DFT results

La3B2N3 (P2/m) / DFT (r2SCAN) / crystallographic density D_x: 6.31 g cm⁻³ / ΔE vs. competing phases: 30 meV atom⁻¹ / cohesive energy: 6.14 eV per atom / DOS(E_F): 0.20 per eV per atom
NbMnPd6 (P4/mmm) / DFT (r2SCAN) / crystallographic density D_x: 10.77 g cm⁻³ / ΔE vs. competing phases: 48 meV atom⁻¹ / cohesive energy: 4.68 eV per atom / DOS(E_F): 0.26 per eV per atom
Ca23ZnSn4O32 (Cmmm) / r²SCANh / crystallographic density D_x: 3.86 g cm⁻³ / ΔE vs. competing phases: 27 meV atom⁻¹
AgMg2InSe4 (Pmn2_1) / r²SCAN+rVV10 / crystallographic density D_x: 4.54 g cm⁻³ / ΔE vs. competing phases: 18 meV atom⁻¹ / cohesive energy: 3.50 eV per atom
Pd3CuZn4 (P4/mmm) / DFT (r2SCAN) / crystallographic density D_x: 9.86 g cm⁻³ / ΔE vs. competing phases: 12 meV atom⁻¹ / cohesive energy: 3.22 eV per atom / DOS(E_F): 0.26 per eV per atom
Ta4Nb3Co6 (R-3m) / DFT (r2SCAN) / crystallographic density D_x: 12.14 g cm⁻³ / ΔE vs. competing phases: 45 meV atom⁻¹ / cohesive energy: 6.24 eV per atom / DOS(E_F): 0.88 per eV per atom
Bi7CrSb24S48 (P1) / r²SCAN+rVV10 / crystallographic density D_x: 4.98 g cm⁻³ / ΔE vs. competing phases: 37 meV atom⁻¹ / cohesive energy: 3.29 eV per atom
La7ErNb24O72 (P1) / DFT (r2SCAN) / crystallographic density D_x: 5.18 g cm⁻³ / ΔE vs. competing phases: 28 meV atom⁻¹
LaMg4Ni (Pmma) / DFT (r2SCAN) / crystallographic density D_x: 3.58 g cm⁻³ / ΔE vs. competing phases: 17 meV atom⁻¹ / cohesive energy: 2.71 eV per atom / DOS(E_F): 0.68 per eV per atom
Y8Si11 (Imm2) / DFT (r2SCAN) / crystallographic density D_x: 4.35 g cm⁻³ / ΔE vs. competing phases: 4 meV atom⁻¹ / cohesive energy: 5.22 eV per atom / DOS(E_F): 0.38 per eV per atom
LuTiSi (P4/nmm) / DFT (r2SCAN) / crystallographic density D_x: 7.14 g cm⁻³ / ΔE vs. competing phases: -30 meV atom⁻¹ / cohesive energy: 5.29 eV per atom / DOS(E_F): 0.44 per eV per atom
hexagonal NbSi2 / DFT (r2SCAN) / crystallographic density D_x: 5.67 g cm⁻³ / cohesive energy: 5.79 eV per atom / DOS(E_F): 0.34 per eV per atom [observed: density = 5.66 g/cm³ (C40)]
CuCdAlTe3 (I-42d) / r²SCAN+rVV10 / crystallographic density D_x: 5.52 g cm⁻³ / ΔE vs. competing phases: 13 meV atom⁻¹ / cohesive energy: 3.21 eV per atom
RuPd16Si15 (Cm) / DFT (r2SCAN) / crystallographic density D_x: 7.86 g cm⁻³ / ΔE vs. competing phases: 114 meV atom⁻¹ / cohesive energy: 4.89 eV per atom / DOS(E_F): 0.29 per eV per atom
LiSrBS3 (Pnma) / DFT (r2SCAN) / crystallographic density D_x: 2.75 g cm⁻³ / ΔE vs. competing phases: -3 meV atom⁻¹ / cohesive energy: 4.51 eV per atom
Al2W3O12 (Pbcn) / DFT (r2SCAN) / crystallographic density D_x: 5.06 g cm⁻³ / ΔE vs. competing phases: 12 meV atom⁻¹ / cohesive energy: 6.43 eV per atom [observed: density = 5080 kg/m³]